Calculated properties

half-Heusler LaPdBi by r2SCAN+rVV10 => relative energy of the PbFCl-type form 112 meV per atom
half-Heusler ScPtBi by DFT-r2SCAN => relative energy of the PbFCl-type form 242 meV per atom